Simulation summary

At the r2SCAN on r2SCAN+rVV10 geometries level, one NO molecule in amorphous SiO2 (at one cell's lowest site, centred 2.97 Å from the nearest atom of the undisturbed glass, closest contact N to O 2.87 Å) (remark: not checked against measurements; a learned potential made the glass; the search can miss sites where the gas takes an electron or reacts) shows a dissolution energy (referenced to the free gas, negative if favorable) of -0.09 eV.
At the r2SCAN+rVV10 on rescaled rev-vdW-DF2 geometries level, a layer of atomic F on the Al/Sc-terminated Al3Sc(111) surface (fluorine coverage 10.3 nm⁻²) (remark: the same calculation in rev-vdW-DF2 missed its lab check on pure metals; metastable, as a structure with a displaced host atom lies lower) shows a mean adsorption energy per F atom (F taken from gaseous HF minus ½ H2, negative if exothermic) of -1.95 eV.
According to r2SCAN+rVV10 in VASP, H₂O on fluorinated monoclinic ZrO₂(1̄11) with 18.0 F/nm² (adsorbed without dissociation, 0.75/nm²) (remark: not checked against measurements; the surface is metastable, as it has a lower form; a bond of the surface opens) has an Ead (negative values indicate attraction to the surface) of -1.12 eV.
At the optB88-vdW//rev-vdW-DF2 level, Ru(cyclo[C(C(CH3)2)CHCHC(CH3)CHCH])(tmm) adsorbed on Ru(0001) (tmm: trimethylenemethane) (remark: the same calculation in rev-vdW-DF2 missed its lab check) shows a formation energy referenced to solid Ru and gas-phase CH₄ and H₂ of 10.24 eV.
At the hybrid DFT (HSE06) level, diffusion of interstitial Pd in polar orthorhombic hafnium oxide [Pca2₁, orthorhombic] (path: the lowest for long-range travel along one line, charge +2) (remark: a rival form or path lies close; not checked against measurements) shows a ΔP_min, lowest principal value of the transition-state elastic dipole tensor less the orientational average of the ground-state one (P > 0 for expansion) of -6.8 eV, a middle eigenvalue of ΔP = P_saddle − ⟨P_ground state⟩, with ⟨ ⟩ the average over orientations (positive for lattice expansion) of 5.9 eV and a largest principal value of the saddle-point elastic dipole tensor relative to the orientationally averaged ground-state dipole tensor (positive for lattice expansion) of 26.1 eV.
At the RPBE//rev-vdW-DF2 level, the SiF₄_ads → SiF₃_ads + F_ads step on the Ru/Si-terminated surface of CsCl-type RuSi(110) (remark: not checked against measurements) shows an energy of reaction with all species adsorbed separately of -0.06 eV.
According to ωB97M-V//ωB97X-D3(BJ), gaseous Hf(NMe2)2⁻ (anion of: bis(dimethylamido)hafnium) (remark: more diffuse functions might bind the anion more; the ion is at best metastable) has a multiplicity of the electronic ground state of 2.
According to harmonic transition-state theory on r2SCAN+rVV10//rev-vdW-DF2, the surface reaction Al(CH₃)Cl₂(a) → AlCl₂(a) + CH₃(a) over Al-terminated TiAl(110) (γ phase) (remark: the same calculation in rev-vdW-DF2 missed its lab check on barriers; the slab's lower magnetic state isn't used) has a log10(k1/s⁻¹), forward step, T = 200 °C of 8.2, a log10(k1/s⁻¹), forward step, T = 300 °C of 8.9, a log10(k1/s⁻¹), forward step, T = 400 °C of 9.4, a log10 of the backward rate constant in site⁻¹ s⁻¹ at 300 °C and unit coverages of 11.4 and a reactive sticking coefficient at 300 °C (log10) of 0.0.